Simulation summary

r2SCAN meta-GGA gives interstitial Pt in α-Al2O3 (R-3c) (in its lowest form at each charge) (remark: not checked against measurements) a lowest eigenvalue of the elastic dipole tensor in charge state +2, with the Fermi level at the VBM (positive for lattice expansion) of 18.7 eV, a middle eigenvalue of the elastic dipole tensor, charge state +2, E_F at the valence band maximum (positive for lattice expansion) of 23.7 eV and a highest principal component of the elastic dipole tensor, P_max (charge state +2, Fermi level at the valence band maximum, positive for expansion of the host) of 58.5 eV. DD-r2SCAN predicts that a gold dopant on a zirconium site (Au_{Zr}) in monoclinic zirconium dioxide (P21/c, no. 14) (most stable geometry for each charge state) (remark: not checked against measurements) has a lowest eigenvalue of the elastic dipole tensor in charge state +1, with the Fermi level at the VBM (positive for lattice expansion) of -10.7 eV, a middle eigenvalue of the elastic dipole tensor, charge state +1, E_F at the valence band maximum (positive for lattice expansion) of 0.1 eV and a highest principal component of the elastic dipole tensor, P_max (charge state +1, Fermi level at the valence band maximum, positive for expansion of the host) of 7.2 eV. DD-r2SCAN predicts that the carbon–vacancy complex (C_{N}–v_{N}) in c-boron nitride (most stable geometry for each charge state) (remark: not checked against measurements) has a lowest eigenvalue of the elastic dipole tensor in charge state +2, with the Fermi level at the VBM (positive for lattice expansion) of 10.6 eV, a middle eigenvalue of the elastic dipole tensor, charge state +2, E_F at the valence band maximum (positive for lattice expansion) of 16.2 eV and a highest principal component of the elastic dipole tensor, P_max (charge state +2, Fermi level at the valence band maximum, positive for expansion of the host) of 19.6 eV. r2SCAN meta-GGA gives As on Si's site next to F on C's site in 4H-SiC (P63mc) (in its lowest form at each charge) (remark: not checked against measurements) a lowest eigenvalue of the elastic dipole tensor in charge state +2, with the Fermi level at the VBM (positive for lattice expansion) of 1.4 eV, a middle eigenvalue of the elastic dipole tensor, charge state +2, E_F at the valence band maximum (positive for lattice expansion) of 8.9 eV and a highest principal component of the elastic dipole tensor, P_max (charge state +2, Fermi level at the valence band maximum, positive for expansion of the host) of 22.6 eV. r2SCAN meta-GGA gives a rhodium dopant on a gallium site (Rh_{Ga}) in wurtzite gallium nitride (most stable geometry for each charge state) (remark: not checked against measurements) a lowest eigenvalue of the elastic dipole tensor in charge state -1, with the Fermi level at the VBM (positive for lattice expansion) of 6.3 eV, a middle eigenvalue of the elastic dipole tensor, charge state -1, E_F at the valence band maximum (positive for lattice expansion) of 6.3 eV and a highest principal component of the elastic dipole tensor, P_max (charge state -1, Fermi level at the valence band maximum, positive for expansion of the host) of 9.8 eV. DD-r2SCAN predicts that a substitutional zinc atom (Zn_{C}) in diamond (carbon) (most stable geometry for each charge state) (remark: the spin is unsure) has a lowest eigenvalue of the elastic dipole tensor in charge state 0 (positive for lattice expansion) of 24.9 eV, an intermediate eigenvalue of the elastic dipole tensor in charge state 0 (positive for lattice expansion) of 25.3 eV and a maximum eigenvalue of the elastic dipole tensor P_ij for q = 0 (positive = expansive) of 37.7 eV. RPBE gives a substitutional manganese atom (Mn_{Co}) in α-cobalt (remark: this method missed its lab check) a P_min, lowest principal value of the elastic dipole tensor P_ij (P > 0 for expansion) of -0.6 eV, an intermediate principal elastic dipole component (sign convention: positive = expansive) of 1.2 eV and a highest principal component of the elastic dipole tensor, P_max (positive for expansion of the host) of 1.2 eV. r2SCAN meta-GGA predicts that C on N's site next to Li on Al's site in wurtzite AlN (P63mc) (in its lowest form at each charge) (remark: not checked against measurements) has a lowest eigenvalue of the elastic dipole tensor in charge state -2, with the Fermi level at the VBM (positive for lattice expansion) of -6.9 eV, a middle eigenvalue of the elastic dipole tensor, charge state -2, E_F at the valence band maximum (positive for lattice expansion) of 19.9 eV and a highest principal component of the elastic dipole tensor, P_max (charge state -2, Fermi level at the valence band maximum, positive for expansion of the host) of 19.9 eV. HSE06 hybrid DFT predicts that F on O's site next to Si on Hf's site in HfZrO4 (Pc) (an ordered alloy, in its lowest form at each charge) (remark: not checked against measurements) has a lowest eigenvalue of the elastic dipole tensor in charge state +1, with the Fermi level at the VBM (positive for lattice expansion) of -0.4 eV, a middle eigenvalue of the elastic dipole tensor, charge state +1, E_F at the valence band maximum (positive for lattice expansion) of 9.3 eV and a highest principal component of the elastic dipole tensor, P_max (charge state +1, Fermi level at the valence band maximum, positive for expansion of the host) of 10.1 eV. r2SCAN meta-GGA gives interstitial Cu in HfO2 (Pca21) (in the lowest form on its migration path) (remark: the supercell may bias an open shell's anisotropy; not checked against measurements) a lowest eigenvalue of the elastic dipole tensor in charge state +2, with the Fermi level at the VBM (positive for lattice expansion) of 10.7 eV, a middle eigenvalue of the elastic dipole tensor, charge state +2, E_F at the valence band maximum (positive for lattice expansion) of 11.4 eV and a highest principal component of the elastic dipole tensor, P_max (charge state +2, Fermi level at the valence band maximum, positive for expansion of the host) of 23.1 eV. HSE06 hybrid DFT predicts that the aluminum–nickel complex (Al_{Si}–Ni_{i}) in diamond cubic silicon (Fd-3m, no. 227) (most stable geometry for each charge state) has a lowest eigenvalue of the elastic dipole tensor in charge state 0 (positive for lattice expansion) of 3.9 eV, an intermediate eigenvalue of the elastic dipole tensor in charge state 0 (positive for lattice expansion) of 7.9 eV and a maximum eigenvalue of the elastic dipole tensor P_ij for q = 0 (positive = expansive) of 10.0 eV. HSE06 hybrid DFT gives interstitial H in β-Si3N4 (P63/m) (in the lowest form on its migration path) (remark: not checked against measurements) a lowest eigenvalue of the elastic dipole tensor in charge state -1, with the Fermi level at the VBM (positive for lattice expansion) of 3.0 eV, a middle eigenvalue of the elastic dipole tensor, charge state -1, E_F at the valence band maximum (positive for lattice expansion) of 4.7 eV and a highest principal component of the elastic dipole tensor, P_max (charge state -1, Fermi level at the valence band maximum, positive for expansion of the host) of 12.2 eV. r2SCAN meta-GGA gives the lithium–hydrogen complex (Li_{Mg}–H_{i}) in B1 magnesium oxide (most stable geometry for each charge state) (remark: not checked against measurements) a lowest eigenvalue of the elastic dipole tensor in charge state 0 (positive for lattice expansion) of -0.9 eV, an intermediate eigenvalue of the elastic dipole tensor in charge state 0 (positive for lattice expansion) of 1.5 eV and a maximum eigenvalue of the elastic dipole tensor P_ij for q = 0 (positive = expansive) of 5.7 eV. HSE06 hybrid DFT gives the arsenic–boron complex (As_{Si}–B_{Si}) in α-quartz silica (most stable geometry for each charge state) (remark: not checked against measurements) a lowest eigenvalue of the elastic dipole tensor in charge state 0 (positive for lattice expansion) of -5.0 eV, an intermediate eigenvalue of the elastic dipole tensor in charge state 0 (positive for lattice expansion) of -3.8 eV and a maximum eigenvalue of the elastic dipole tensor P_ij for q = 0 (positive = expansive) of 0.8 eV. r2SCAN meta-GGA predicts that F on O's site next to interstitial H in HfSiO4 (I41/amd) (in its lowest form at each charge) (remark: the pair may not be bound; not checked against measurements) has a lowest eigenvalue of the elastic dipole tensor in charge state +2, with the Fermi level at the VBM (positive for lattice expansion) of 2.9 eV, a middle eigenvalue of the elastic dipole tensor, charge state +2, E_F at the valence band maximum (positive for lattice expansion) of 5.1 eV and a highest principal component of the elastic dipole tensor, P_max (charge state +2, Fermi level at the valence band maximum, positive for expansion of the host) of 7.5 eV. DFT (PBEsol) gives an interstitial bromine atom (Br_{i}) in zincblende Si0.5Ge0.5 (atomically ordered alloy, minimum-energy site along the migration pathway) (remark: a rival form or path lies close; not checked against measurements) a lowest eigenvalue of the elastic dipole tensor in charge state -1, with the Fermi level at the VBM (positive for lattice expansion) of 5.1 eV, a middle eigenvalue of the elastic dipole tensor, charge state -1, E_F at the valence band maximum (positive for lattice expansion) of 8.4 eV and a highest principal component of the elastic dipole tensor, P_max (charge state -1, Fermi level at the valence band maximum, positive for expansion of the host) of 18.9 eV.